First-principles data

harmonic transition-state theory on optB88-vdW//rev-vdW-DF2 gives the elementary step HCHO* ⟶ CH2* + O* on a Ru(0001) surface precovered with 4-isopropyltoluene at 0.6 nm⁻² (1.59 nm² cell, cymene: p-cymene) (remark: the same calculation in rev-vdW-DF2 missed its lab check on clean surfaces' barriers; any barrier to entering the layer is left out) a common logarithm of the reaction probability per surface collision from the gas phase at 300 °C, layer blocking not included of -0.1.